First-principles data

cubic diamond (C), Ir$_{\mathrm{C}}$, charge state -1; DFT-PBEsol (remark: from a small supercell, whose images affect the defect strongly; the force constants are rough); on-site force constant of Ir along the softest direction: 52.6 eV/Å²; on-site IFC of Ir (intermediate axis): 52.6 eV/Å²; on-site IFC of Ir (stiffest axis): 63.1 eV/Å²